[PBEsol] Fe3Ge2Sn [P6/mmm]: N(E) within ~0.2 eV of E_F = 1.069 states/eV per atom, spin polarisation near the Fermi level = -65.33 %, shear modulus (VRH average) = 70.84 GPa, VRH Young's modulus = 185.6 GPa, elastic stiffness constant C11 = 268.9 GPa, elastic stiffness constant C12 = 161.5 GPa
[PBEsol] BaInZn3 [I4mm]: elastic stiffness constant C33 = 58.69 GPa, elastic stiffness constant C44 = 18.54 GPa, Poisson's ratio ν_H in the Hill approximation = 0.342, longitudinal sound speed in the polycrystalline material = 3.332 km/s, v_t (polycrystal) = 1.632 km/s, θ_D from elastic constants = 191.9 K
[vdW-DF-cx] AsGa2PSe6Te2 [P1]: calculated band gap = 0.55 eV
[vdW-DF2] CdMgO4Zn2 [Pmm2]: lowest zone-centre optic mode frequency (negative when imaginary) = 61.36 cm^-1